Computed values

HfCl4 adsorbed on bare ZrN(100), coverage 0.73 per nm², intact by vdW-DF2 -> shortest adsorbate–surface Hf–N distance 2.10 Å
reaction Al(CH3CH(CH2)CH3)2(CH3)* → Al(CH3CH(CH2)CH3)2* + CH3* on Al-terminated Al3Ta(110) by rev-vdW-DF2 (remark: this method missed its lab check; a bond is so stretched that an adsorbate may be little more than its pieces) -> Ea from the adsorbed reactant 0.51 eV
gaseous GaF3(CO)⁺, doublet, in loosely held pieces, cation of: carbonyltrifluorogallium by ωB97X-D3(BJ) (remark: DFT may falsely share the charge between the ion's pieces) -> closest Ga-F distance 1.684 Å, distance between the gallium and carbon atoms 3.204 Å
wz-AlN with a cation-site Nd concentration of 25%, zero stress, single Al36Nd12N48 SQS, homogeneous polarization switching via the nonpolar h-BN-like phase by DFT (LDA) (remark: not checked against measurements) -> polarization switching barrier 266.7 meV per formula unit, energy difference between the reversed and initial states at fixed dopant positions 15.3 meV per formula unit, Ps = ΔP/2 along the c axis 115.7 μC cm⁻²
dissociation step *CCHCHCC → *CCHCHC + *C on the (10-11) facet of Ru by harmonic transition-state theory on rev-vdW-DF2 (remark: this method missed its lab check on barriers) -> log10(k1/s⁻¹), forward step, T = 200 °C 5.2, log10(k1/s⁻¹), forward step, T = 300 °C 6.5, log10(k1/s⁻¹), forward step, T = 400 °C 7.5, log10(k_rev/s⁻¹) at 300 °C, per site at unit coverages -3.6
cobalt at the Σ5 [001](310) symmetrical tilt grain boundary in fcc rhodium, occupying Rh lattice sites, 4.38 solutes per nm² by r2SCAN + Landauer transport (remark: this method missed its lab check on pure metals' clean boundaries; the solute changed the boundary's structure; the functionals differ widely on the added resistance; what a magnetic solute adds depends strongly on the functional; may not be converged) -> added area-specific resistance vs. the undoped boundary 0.028 fΩ m², specific resistance 0.552 fΩ m², mean electron reflection probability 56.7 %, area-normalized Landauer conductance 1.026 ×10¹⁵ S/m²
bare TiN (100) substrate, O atom (bonded to C) of intact adsorbed CO, adsorbate coverage of 0.86 per nm² by r2SCAN ΔSCF on r2SCAN+rVV10 geometries (remark: not checked against measurements) -> O 1s binding energy plus the adsorbate-free surface's work function minus the 1s binding energy of O bonded to C in gaseous CO -6.86 eV, O 1s binding-energy shift excluding final-state relaxation, relative to O bound to C in gaseous CO and aligned to the vacuum level by adding the adsorbate-free work function -1.14 eV, O 1s final-state shift (screening part only) vs. C-bonded O in CO(g), after adding the adsorbate-free surface work function -5.72 eV
amorphous In-Ga-Zn oxide (In:Ga:Zn = 2:3:1), O atom (neighbours Ga at 1.94 Å (which has 5 O), Ga at 1.95 Å (5 O), Ga at 2.15 Å (5 O), In at 2.18 Å (5 O); 2.49 Å from the defect) at an O vacancy (charge 0; the missing O was bonded to 1 In and 2 Ga; nearest metals Ga at 1.5 Å, Ga at 1.5 Å, In at 2.3 Å, Ga at 2.7 Å and Ga at 3.5 Å) by LAK on r2SCAN geometries (remark: such values missed their lab check; a learned potential made the glass) -> oxygen-17 quadrupolar coupling C_Q 3.72 MHz, EFG asymmetry parameter η 0.44
ZnF2 surface with (110) orientation, reaction Zn* + F* + HNMe2(g) → Zn(NMe2)* + HF(g) at a top Zn atom (originally bonded to 5 F), surface area of 1.65 nm² per cell by HSE06-D3(BJ)//r2SCAN+rVV10 (remark: not checked against measurements) -> ΔE_rxn for the ligand-uptake step 1.12 eV
step AlCl3(ad) + [Ni(tmeda)Cl2](ad) → AlCl4(ad) + [Ni(tmeda)Cl](ad) at the Al/Ni-terminated (110) face of NiAl, tmeda: tetramethylethylenediamine by harmonic transition-state theory on r2SCAN+rVV10//rev-vdW-DF2 (remark: the same calculation in rev-vdW-DF2 missed its lab check on barriers; the path may rise further; a lower minimum lies just before the saddle; only an estimate, as no saddle converged; further bonds break past the saddle) -> log10 of the forward rate constant in s⁻¹ at 200 °C, per site at unit coverages 7.0, log10 of the forward rate constant in s⁻¹ at 300 °C, per site at unit coverages 7.8, log10 of the forward rate constant in s⁻¹ at 400 °C, per site at unit coverages 8.4
In-doped m-ZrO2 (P21/c), 6.25 cat% In, with 1.56% compensating O vacancies, on a (001) polar-phase template at 0% epitaxial strain, in its own energetically favored orientation, one Zr30In2O63 quasirandom configuration by r2SCAN+rVV10 -> mean Z* of In 3.56 e, mean Z* of Zr 5.27 e, mean Z* of O -2.62 e
transition state in the aqueous cleavage of the Si-O bond of Si(CH3)3-OSiH3 (a cluster model of a low-k organosilicate) by acid hydrolysis with H3O⁺, 3 further explicit waters, etchant at 1 mol/L, direct path with no adduct; at this point: Si-O forms, Si-O breaks and 2 H transfers by B3LYP-D4/C-PCM -> Si-O bond distance (bond to the leaving group) 1.863 Å, magnitude of the imaginary wavenumber 67 1/cm, length of the forming Si–O bond 2.515 Å, forming bond–leaving group bond angle 176 degrees
amorphous In-Ga-Zn oxide (In:Ga:Zn = 10:1:1), O atom (bonded to 2 In and 1 Ga; 2.83 Å from the defect) at an O vacancy holding one H (charge +1; as H on metal; the missing O was bonded to 2 In and 1 Ga; nearest metals Ga at 2.0 Å, In at 2.4 Å, In at 2.7 Å, In at 3.1 Å and In at 3.3 Å) by HSE06 on r2SCAN geometries (remark: such values missed their lab check; a learned potential made the glass) -> oxygen-17 quadrupolar coupling C_Q 4.54 MHz
isolated slab with 6 metal-atom layers built from bulk P42/nmc ZrO2 in the (110) orientation, planes indexed in a 3.6 × 3.6 × 5.2 Å lattice, strained by +3% along both in-plane axes, bare surfaces, constrained to retain its symmetry by r2SCAN+rVV10 (remark: the same calculation in HSE06 missed its lab check; keeps its phase only while its symmetry is held; the k-mesh can miss a band edge) -> ionization energy (IE) from the bulk VBM to the mean vacuum level of the two faces 7.85 eV
a-InGaZnO (In:Ga:Zn = 2:1:2), O atom (of a hydroxyl; neighbours Ga at 2.00 Å (which has 5 O), In at 2.22 Å (6 O), In at 2.26 Å (5 O); H at 0.983 Å; 0.98 Å from the defect) at interstitial H (charge -1; as a hydroxyl; nearest metals Ga at 2.3 Å, In at 2.4 Å, Zn at 2.7 Å, In at 2.7 Å and Zn at 2.8 Å) by DFT-r2SCAN (remark: such values missed their lab check; a learned potential made the glass; it may ionize in a larger cell; metals trap two of the electrons, and in HSE06 such forms are almost never as stable as charge +1) -> oxygen-17 quadrupolar coupling C_Q -5.08 MHz, EFG asymmetry parameter η 0.23
beta-trisilicon tetranitride, Re(Si), N↑ − N↓ equivalent to 0 μB at q = -1 and 1 μB at q = -2, higher-lying local minimum at q = -1 by HISS (remark: one charge is never the lowest (negative U); such values missed their lab check) -> 0 K emission peak width (FWHM) for capture of a CBM electron by the -1 charge state 0.51 eV, emission FWHM at 0 K for hole capture in charge state -2 0.53 eV
gaseous MoF3⁻, quintet, anion of: molybdenum trifluoride by B2GP-PLYP-D3(BJ)//ωB97X-D3(BJ) (remark: the singlet is spin-contaminated, so the true gap may differ much; a ground state's spin is unsure) -> singlet–quintet electronic energy gap, E(singlet) − E(quintet) 0.55 eV
gaseous RuH2Cl, name: chlorodihydridoruthenium by r2SCAN-D4//ωB97X-D3(BJ) (remark: not checked against measurements) -> vertical detachment energy of the anion 2.33 eV
germanium (Ge), nearest-neighbor V(Ge)–H(i) pair, spin magnetic moments of 0 and 1 μB in charge states -1 and -2, respectively by DFT-HSE06 (remark: the spin is unsure; such values missed their lab check) -> lattice relaxation energy in charge state -1, starting from the relaxed structure of charge state -2 0.05 eV, Huang–Rhys factor on the q = -1 potential energy surface, starting from the q = -2 structure 5.5, accepting-mode phonon energy ħΩ for charge state -1, along the -1/-2 configuration coordinate 9 meV, lattice relaxation energy in charge state -2, starting from the relaxed structure of charge state -1 0.08 eV, Huang–Rhys factor on the q = -2 potential energy surface, starting from the q = -1 structure 9.1, accepting-mode phonon energy ħΩ for charge state -2, along the -1/-2 configuration coordinate 9 meV
splitting of surface-bound CH2CC into surface-bound CH2 and C2 on the nitrogen-terminated (10-11) face of the epsilon phase of TaN by rev-vdW-DF2 (remark: not checked against measurements) -> reaction energy at infinite separation of the adsorbed species 0.00 eV
In-doped ZnO (P63mc, 1.39% of Zn sites substituted, 5.9×10²⁰ cm⁻³), periodic charge-neutral doping, pristine r2SCAN lattice constants, SOC not included by LAK on r2SCAN geometries (remark: not checked against measurements) -> electron–dopant scattering potential (rms matrix element × cell volume) for states 0.40 Å⁻¹ apart and 0.54 eV from the band edge 150 eV Å³
free-standing α-PbO2-type (Pbcn) TiO2(001) slab with 10 cation layers, bare slab, Miller indices for a 4.5 × 5.5 × 4.9 Å cell by PBEsol on r2SCAN+rVV10 geometries (remark: not checked against measurements) -> γ_surf (mean of both faces) 1.20 J/m2, magnitude of the vacuum-level step across the film 0.00 eV
free-standing rhombohedral (R3) HfO2(111) slab with 5 cation layers, indexed on a 5.1 × 5.1 × 5.1 Å cell, with 2 H2O taken up on each face per 44 Å² cell, faces named by its polarization as cut by LDA on r2SCAN+rVV10 geometries (remark: not checked against measurements; the film left that phase as it relaxed, and what it became depends on the search) -> slab energy in excess of the bulk crystal and free H2O at 0 K, divided by the total area of both surfaces -0.028 J/m2, energy with respect to the bulk monoclinic (P21/c) phase and isolated H2O at 0 K 175.2 meV per cation
gas-phase dissociative electron attachment e⁻ + SnMeI → SnMe⁻ + I by r2SCAN-D4//ωB97X-D3(BJ) (remark: not checked against measurements) -> thermochemical reaction threshold ΔE(0 K) 1.80 eV